Calculated properties

According to HSE06+D3, In4Ga2Se5S in P3m1 (-2.4% [1-100] uniaxial strain) has a theoretical lowest direct band-gap energy E_dir of 1.504 eV.
At the MACE-MPA-0 (machine-learned potential) level, chalcopyrite CuAlSe2 in I-42d (-1.5% biaxial strain in the (100) plane) shows an elastic strain energy of 2.392 meV/atom and an avg. in-plane stress (+ = tension) of -1.153 GPa.
At the PET-OMat-S (machine-learned potential) level, Y2SnC in P63/mmc (-3.6% uniaxial strain along [11-20]) shows an elastic strain energy of 12.69 meV/atom and a uniaxial stress (tension positive) of -4.966 GPa.
According to r²SCAN+rVV10, a two-dimensional (2D) nanosheet of W2S2SeTe (remark: doubtful) has a CBM depth below vacuum of 4.13 eV.
According to DFT (PBEsol), NbNiSi3 in Cmmm (-0.8% [001] uniaxial strain) has an average volume per atom of 14.0 Å3/atom.
According to DFT (PBEsol), Ir2CoAl3 in P4/mmm has a bulk modulus B of 229 GPa.
According to r²SCAN+D3(BJ), C2N4O4Se3 in C2/c has a mass per unit volume of 3.049 g/cc, a mean distance to the closest neighbouring atom of 1.442 Å, a cell parameter a of 13.99 Å, a lattice constant b of 8.680 Å, a lattice parameter c of 8.629 Å and an angle β between the conventional lattice vectors a and c of 127.6 deg.
At the HSE06 hybrid DFT level, SrCuMnGe2 in I-4m2 (+2% [001] uniaxial strain) shows a magnetic moment per atom of 0.84 μB per atom.
At the DFT (PBEsol) level, Ti3NbCu2 in P4/mmm (remark: without LO-TO splitting) shows a highest phonon wavenumber at q = 0 (without LO–TO splitting) of 260 cm⁻¹.
According to DFT (PBEsol), Hf4Ni3 in P6/mmm has a density of states N(E) averaged over approximately EF ± 0.2 eV of 0.739 states/eV per atom, a modulus of rigidity (Hill average) of 67.85 GPa, a modulus of elasticity (Hill average) of 177.6 GPa, a c11 of 281.5 GPa, a c12 of 104.8 GPa and a c13 of 91.05 GPa.
According to r2SCAN meta-GGA, C5FeSe5 in C2/c has an electron effective mass m* of 2.92 mₑ.
At the r2SCAN meta-GGA level, ZrAg2Ga in Fm-3m shows a formation energy per atom of -0.11 eV per atom.
According to PBEsol+DMFT, Mn3AuN in P-4m2 (+3% (110) biaxial strain) has a max. long-lived d moment (PM state) of 3.675 μ_B and a maximum short-time (τ = 0) d-shell moment of 3.817 μ_B.
At the DFT (PBEsol) level, NaMnAsO4 in I-4 (up-up-down spin configuration) shows a maximum local spin moment of 4.321 μ_B and an energy relative to the ferromagnetically initialized state of -6.412 meV per Mn atom.
At the r²SCAN+rVV10 level, Ti2SnS3Se3 in P3m1 shows a mass per unit volume of 4.580 g/cc, a mean distance to the closest neighbouring atom of 2.529 Å, a cell parameter a of 3.570 Å, a lattice parameter c of 17.98 Å and an average nearest-neighbor distance at the 6-coordinate Ti site of 2.533 Å.
According to r²SCAN+D3(BJ), HfS3 in P21/m has an electron effective mass m* of 0.65 mₑ.
At the r2SCAN meta-GGA level, Ti2Ru3IrCo2 in Pmm2 shows a magnetic moment per atom of 0.53 μB per atom.
At the HSE06 hybrid DFT level, CuIn3Sb2S2 in P-4m2 shows a theoretical lowest direct band-gap energy E_dir of 0.202 eV.
According to SevenNet-0 (machine-learned potential), Ni2AuIn2 in P3m1 (at 16 GPa) has an average volume per atom of 15.6 Å3/atom.
At the DFT (PBEsol) level, MgGa2Se3Te in C2 shows a directional harmonic mean hole mass ⟨1/mh*⟩⁻¹ of 0.326 mₑ and a configurational energy relative to the ordered P1 structure containing 50% unlike pairs of 7.631 meV/atom.
At the r2SCAN meta-GGA level, Mg2Zn2SSe2Te in Amm2 shows an electron effective mass m* of 0.20 mₑ.
At the CHGNet 0.3.0 (machine-learned potential) level, Sc3CoPt2 in P4/mmm (+1.5% (001) biaxial strain) shows an elastic strain energy of 0.425 meV/atom and an avg. in-plane stress (+ = tension) of 0.311 GPa.
At the r²SCAN+rVV10 level, MnCoSe2 in P-4m2 (remark: doubtful: it relaxed to a cell whose proportions differ from the given one's by over 8%) shows a formation energy per atom of -0.38 eV per atom.
According to rSCAN, TiVF6 in I4/mmm has a theoretical energy gap of 0.49 eV.